First-principles data

| Compound | Space group | System | measured | Functional | Remark | ΔE<sub>f</sub> [eV per atom] |
|---|---|---|---|---|---|---|
| Zn<sub>4</sub>KSbO<sub>3</sub> | P-6m2, #187 | - | - | DFT-PBE | - | -0.92 |
| AgAuO | P4/mmm | - | - | SevenNet-0 (machine-learned potential) | - | 0.18 |
| Pb<sub>3</sub>Pt<sub>4</sub>Si<sub>3</sub> | P-6m2, #187 | - | - | vdW-DF-C09 | doubtful: it includes the strain energy of another functional's geometry | -0.11 |
| AgLi<sub>4</sub>F<sub>5</sub> | I4/mmm, #139 | - | - | SevenNet-l3i5 (machine-learned potential) | - | -2.47 |
| Ba2FeF6 | Cmce | - | - | PBE+U | - | -3.66 |
| OsNbLi<sub>2</sub>Se<sub>6</sub> | R3, #146 | - | - | DFT-PBE | - | -0.47 |
| Ba3HfTi2O9 | Pmm2 | - | - | DFT-r2SCAN | - | -3.55 |
| Ni<sub>5</sub>Fe<sub>2</sub>Mn<sub>3</sub> | P4/mmm, #123 | - | - | SevenNet-0 (machine-learned potential) | - | 0.01 |
| BeK<sub>4</sub>P<sub>2</sub> | R-3m, #166 | - | - | PBEsol+D3 | doubtful: it includes the strain energy of another functional's geometry | -0.37 |
| Zn<sub>3</sub>BeS<sub>4</sub> | P3m1, #156 | - | - | DFT-PBEsol | - | -0.85 |
| TiWO5 | Pmma | - | - | DFT-PBE | - | -2.37 |
| wolframite-type scandium tantalate | P2/c, #13 | - | - | DFT-r2SCAN | - | -3.51 |
| ZrSnS4 | P3m1 | - | - | DFT (LDA) | doubtful: it includes the strain energy of another functional's geometry | -1.10 |
| chalcopyrite lithium gallium selenide | - | - | - | PBEsol+D3 | doubtful: it includes the strain energy of another functional's geometry | -0.91 |
| CrTaNb2N4 | R-3m | - | - | MACE-MPA-0 (machine-learned potential) | - | -0.81 |
| TiSi (titanium monosilicide) | Fm-3m, #225 | - | TiSi (Pnma): formation enthalpy -39.2 kcal/mol (298 K) | RPBE | - | -0.41 |
| VTiPb<sub>2</sub>O<sub>6</sub> | P4/mmm, #123 | - | - | DFT-r2SCAN | - | -2.34 |
| Nb<sub>7</sub>MoN<sub>8</sub> | P2/m, #10 | - | - | PET-OMat-S (machine-learned potential) | - | -0.82 |
| CuPt<sub>2</sub>Mo<sub>2</sub> | I4mm, #107 | - | - | DFT-PBE | - | -0.17 |
| Cd<sub>3</sub>S<sub>2</sub>Te | I4/mmm, #139 | - | - | r²SCAN+rVV10 | - | -0.59 |
| WMoSe4 | P-6m2 | - | - | r²SCAN+D3(BJ)-ATM | - | -0.69 |
| CoAl (cobalt aluminide) | R-3m, #166 | ferromagnetic | CoAl (Pm-3m): formation enthalpy -26.4 kcal/mol (298 K) | BLYP | - | -0.23 |
| SnCdSb<sub>2</sub> | I-42d, #122 | - | - | DFT-r2SCAN | doubtful: it includes the strain energy of another functional's geometry | -0.08 |
| Sr2ZrSnO6 | P4/mmm | - | - | DFT-r2SCAN | doubtful: it includes the strain energy of another functional's geometry | -3.06 |